1. orthorhombic NiPdPtFe (space group Pmm2, no. 25), -3.6% biaxial strain in the (100) plane, other dimensions held: EAM (force field) energy relative to the unstrained cell 47.17 meV/atom, mean in-plane stress, positive in tension -17.83 GPa
2. CdHgZn6Te8 (space group Cm), -1.5% uniaxial strain along [010]: PET-OMAD-S (machine-learned potential) energy relative to the unstrained cell 1.071 meV/atom, uniaxial stress, positive in tension -0.780 GPa
3. orthorhombic Al8Cu4Rh3Co (space group Imm2, no. 44), +1.5% biaxial strain in the (001) plane, other dimensions held: PET-OMat-S (machine-learned potential) energy relative to the unstrained cell 6.552 meV/atom, mean in-plane stress, positive in tension 5.064 GPa
4. hexagonal ZnMg2BN3 (space group P63/mmc, no. 194), -2.25% biaxial strain in the (0001) plane, other dimensions held: PET-OMat-S (machine-learned potential) energy relative to the unstrained cell 11.10 meV/atom, mean in-plane stress, positive in tension -6.665 GPa
5. monoclinic Zr2Hf3N4 (space group C2/m, no. 12), -2.4% biaxial strain in the (001) plane: MACE-MPA-0 (machine-learned potential) energy relative to the unstrained cell 21.36 meV/atom, mean in-plane stress, positive in tension -11.29 GPa
6. monoclinic indium pyrosilicate (space group C2/m, no. 12), +0.8% uniaxial strain along [001]: PET-OMAD-S (machine-learned potential) energy relative to the unstrained cell 0.324 meV/atom, uniaxial stress, positive in tension 1.078 GPa
7. double perovskite NbLa2LiO6, +0.5% uniaxial strain along [001]: DFT (PBEsol) energy relative to the unstrained cell 0.111 meV/atom, uniaxial stress, positive in tension 0.687 GPa
8. Li4CuBr5 (space group R3m), -1% uniaxial strain along [11-20]: PET-MAD-S 1.6 (machine-learned potential) energy relative to the unstrained cell 0.136 meV/atom, uniaxial stress, positive in tension -0.219 GPa
9. trigonal Sn3Pb3S4Se2 (space group P3m1, no. 156), -3% uniaxial strain along [11-20]: r2SCAN meta-GGA (remark: doubtful: the cells may differ in a second way, such as a distortion that only some of them made, so their differences needn't come from the stated change) energy relative to the unstrained cell 2.681 meV/atom
10. triclinic Al2Ga3InAs2Sb4 (space group P1, no. 1), +1% uniaxial strain along [010]: MACE-MPA-0 (machine-learned potential) energy relative to the unstrained cell 0.617 meV/atom, uniaxial stress, positive in tension 0.692 GPa
11. Sn3Br4I2 (space group P-3m1), +2% biaxial strain in the (0001) plane, other dimensions held: rev-vdW-DF2 energy relative to the unstrained cell 3.231 meV/atom, mean in-plane stress, positive in tension 0.738 GPa
12. cubic CoRb3H6 (space group Fm-3m, no. 225), -1.2% biaxial strain in the (111) plane: MS2 energy relative to the unstrained cell 0.704 meV/atom, mean in-plane stress, positive in tension -0.547 GPa
13. cassiterite (tin(IV) oxide), +2.25% shear strain between [110] and [001]: LAK energy relative to the unstrained cell 1.960 meV/atom, shear stress 2.283 GPa
14. orthorhombic silver thioaluminate (space group Pna21, no. 33), +1.5% uniaxial strain along [001]: DFT (PBEsol) energy relative to the unstrained cell 1.300 meV/atom, uniaxial stress, positive in tension 1.341 GPa
15. tetragonal Fe5Ta4Ti (space group P4/mmm, no. 123), +2.4% biaxial strain in the (001) plane: PET-OMat-S (machine-learned potential) energy relative to the unstrained cell 12.99 meV/atom, mean in-plane stress, positive in tension 6.191 GPa
16. MgHgZn2TeSe3 (space group Cm), -1.5% biaxial strain in the (001) plane: PET-OMat-S (machine-learned potential) energy relative to the unstrained cell 2.099 meV/atom, mean in-plane stress, positive in tension -0.825 GPa